Compound  System  Functional  Remark  A_iso(⁶⁹Ga) [MHz]  ⁶⁹Ga anisotropic hyperfine parameter b (A∥ = a + 2b) [MHz]
gallium nitride (GaN)  B_Ga-Li_Ga, charge -1, spin 1/2, about C1 symmetry, nucleus: Ga with 4 N at 1.92 to 2.02 Å, 2.02 Å from the atom with the most spin  PBEsol on HSE06 geometries  the isotropic part lacks core polarization  -72.7  -2.22
monoclinic gallium oxide  N_O-S_O, charge 0, spin 1/2, on the O site with 3 Ga at a mean 1.91 Å and the O site with 3 Ga at a mean 1.87 Å, about C1 symmetry, nucleus: Ga with 1 N at 1.94 Å and 5 O at 1.95 to 2.14 Å, 1.94 Å from the atom with the most spin  DD-PBE0 on HSE06 geometries  this charge is never the stable one; the isotropic part lacks core polarization  -113  1.83